Simulation summary

DFT-PBEsol predicts that ferruccite (NaBF4) in Cmcm (+2.4% uniaxial strain along [001]) has a static dielectric constant κ of 4.5.